Simulation summary

CH8N4O4Te in P-1, +1% biaxial strain in the (100) plane | HSE06+D3(BJ) | computed bandgap energy: 4.47 eV
Sr2SH2 in P-3m1 | HSE06 | computed bandgap energy: 2.83 eV
In2Zn2S2Se3 in P-3m1 | LDA | computed bandgap energy: 0.29 eV
Al3MnNi2Y3 in P-62m, ferromagnetic alignment | PBEsol | computed bandgap energy: 0.00 eV